Calculations on a neutral rhodium-on-aluminum antisite (site 2 of 8) in IrRh₂Al₈ (No. 1) (supercell of 33 atoms) with r2SCAN yield an average nearest-neighbor outward relaxation at the defect site of -0.005 angstrom and a maximum atomic displacement in the host lattice of 1.115 angstrom.
With r2SCAN, we obtain for a neutral selenium vacancy (4-fold site) in K₃BiAs₆Se₁₂ (No. 147) (supercell of 44 atoms) an average nearest-neighbor outward relaxation at the defect site of -0.194 angstrom and a maximum atomic displacement in the host lattice of 0.509 angstrom.
With r2SCAN, we obtain for a neutral Rh vacancy (5-fold site) in MgLa2Rh3Ge4 (P-4m2) (30-atom cell) an average nearest-neighbor outward relaxation at the defect site of -0.070 angstrom and a maximum atomic displacement in the host lattice of 0.243 angstrom.
With r2SCAN, we obtain for a neutral magnesium-on-nickel antisite in MgNi₂In (No. 123) (supercell of 32 atoms) an average nearest-neighbor outward relaxation at the defect site of 0.109 angstrom and a maximum atomic displacement in the host lattice of 0.114 angstrom.